Calculated properties

Q: What does r²SCAN give for monoclinic Li4Sr3Sn2N6 (C2/m)?
A: The effective mass of holes in a direction inclined at 6° to [101] is 0.54 m₀, the effective mass of holes in a direction inclined at 9° to [10−1] is 5.4 m₀ and the hole effective mass along the b axis is 11 m₀.

Task: estimate the r2SCAN+rVV10 result for triclinic C9H18N4O2 (P-1).
Answer: hole eff. mass (17° from bc-plane normal) 8.4 m₀ and effective hole mass along a direction 16 degrees from the crystallographic b axis 27 m₀

Task: estimate the r2SCAN+U result for monoclinic Na2Ni3(PO4)2(OH)2 (C2/m).
Answer: c-axis hole mass mh,c 4.5 m₀, hole effective mass along the b axis 15 m₀ and hole effective mass along a* 43 m₀

Task: estimate the r2SCAN+rVV10 result for Li2ScBr5 (Cm).
Answer: hole eff. mass (7° from bc-plane normal) 2.0 m₀, effective mass of holes at 7° to the c-axis 6.7 m₀ and hole effective mass along the b axis 12 m₀

Q: What does r2SCAN+U+rVV10 give for monoclinic PbFe2Cl8 (C2/m)?
A: The effective mass of holes along c* is 3.4 m₀, the hole effective mass along the b axis is 4.0 m₀ and the effective mass of holes in the a direction is 4.7 m₀.

Q: What does r²SCAN give for monoclinic Ac(OH)2Cl (P21/m)?
A: The hole effective mass along the b axis is 1.1 m₀, the effective hole mass along a direction tilted 3° from the normal to the a–b plane is 2.0 m₀ and the mh at 3° to [100] is 2.6 m₀.

Task: estimate the r2SCAN+rVV10 result for monoclinic C19H13BrO2 (P21).
Answer: hole effective mass along the b axis 1.6 m₀ and effective mass of holes in the a direction 21 m₀

Q: What does r2SCAN+rVV10 give for triclinic C8H8BrNO4S (P-1)?
A: The effective mass of holes in a direction inclined at 7° to [01−1] is 3.6 m₀, the effective mass of holes in a direction inclined at 18° to [111] is 19 m₀ and the hole eff. mass (26° from bc-plane normal) is 34 m₀.

Task: estimate the r²SCAN result for Ca3Ce2PuP6 (C2/m).
Answer: hole effective mass along the b axis 1.4 m₀, effective mass of holes in a direction inclined at 15° to [10−1] 1.5 m₀ and effective mass of holes in a direction inclined at 15° to [101] 2.0 m₀

Task: estimate the r²SCAN result for monoclinic Ca3P3N7 (P2/c).
Answer: effective mass of holes at 2° to the c-axis 0.93 m₀, hole eff. mass (2° from bc-plane normal) 1.5 m₀ and hole effective mass along the b axis 13 m₀

Task: estimate the r2SCAN+rVV10 result for orthorhombic Ag2SnTe2Se (Cmc21).
Answer: c-axis hole mass mh,c 0.95 m₀, hole effective mass along the b axis 1.1 m₀ and effective mass of holes in the a direction 1.7 m₀

Task: estimate the r²SCAN result for orthorhombic Na2LiGaP2 (Cmce).
Answer: c-axis hole mass mh,c 0.52 m₀, effective mass of holes in the a direction 0.56 m₀ and hole effective mass along the b axis 3.0 m₀